According to PBEsol, Al1 B1 N2 (No. 156) (-3.6% biaxial strain in the (0001) plane) has an out-of-plane strain normal to (0001) of 1.244 %.
According to PBE, Al1 Ga1 In4 Sb6 (No. 156) (-1.6% biaxial strain in the (0001) plane) has an out-of-plane strain normal to (0001) of 0.916 %.
According to PBE+D3(BJ), Se5 Te3 W4 (No. 156) (-0.75% biaxial strain in the (0001) plane) has an out-of-plane strain normal to (0001) of 0.310 %.
At the PBEsol level, Al1 In2 N4 Sc1 (No. 160) (+0.5% biaxial strain in the (0001) plane) shows an out-of-plane strain normal to (0001) of -0.243 %.
At the rev-vdW-DF2 level, Mo1 S4 V1 (No. 187) (+3% biaxial strain in the (0001) plane) shows an out-of-plane strain normal to (0001) of -1.119 %.
According to r²SCAN+D3(BJ), Mo1 Nb2 S8 W1 (No. 156) (+1% biaxial strain in the (0001) plane) has an out-of-plane strain normal to (0001) of -0.282 %.
At the LDA level, Hf1 N3 Ta1 Ti1 (No. 164) (+0.75% biaxial strain in the (0001) plane) shows an out-of-plane strain normal to (0001) of -0.705 %.
At the PBE level, SiGe (R-3m) (+2% biaxial strain in the (0001) plane) shows an out-of-plane strain normal to (0001) of -0.707 %.
At the rev-vdW-DF2 level, α-MoTe₂ (+1.5% biaxial strain in the (0001) plane) shows an out-of-plane strain normal to (0001) of -0.796 %.
According to PBEsol, PtVSi (P63/mmc) (-0.75% biaxial strain in the (0001) plane) has an out-of-plane strain normal to (0001) of 0.747 %.
According to PBE+D3(BJ), β-GaSe (+2.4% biaxial strain in the (0001) plane) has an out-of-plane strain normal to (0001) of -1.344 %.
At the PBEsol level, IrCu (P-6m2) (+2.25% biaxial strain in the (0001) plane) shows an out-of-plane strain normal to (0001) of -1.793 %.